Computed values

At the DD-PBE0 on HSE06 geometries level, Hg at a substitutional site in germanium (at the measured lattice, charge 0, spin 1, about C3v symmetry, nucleus: Hg with 4 Ge at 2.50 to 2.57 Å, part of the defect and with the most spin) (remark: the ground state is unsure; probably depends on the cell's size; sensitive to the k-mesh; rough, as it's sensitive to the k-mesh; the isotropic part lacks core polarization) shows an isotropic ¹⁹⁹Hg hyperfine coupling a of -185 MHz and an axial ¹⁹⁹Hg hyperfine coupling b (A∥ = a + 2b) of -45.5 MHz.